Simulation summary

Task: estimate the r2SCAN-D4/SMD//B3LYP-D4 result for the aqueous-phase oxidation of GeH(OH)2-SiH3 (a model cluster for SiGe) with H2O2 at the Ge-Si bond (3 extra explicit H2O, [etchant] = 1 M, multistep oxidation pathway) (remark: this method missed its lab check; in ωB97M-V/SMD it lies below a neighboring minimum, so is no barrier from that side).
Answer: free energy of the second transition state (Ge–Si bond breaking) relative to the isolated reactants at 25 °C 58.3 kJ/mol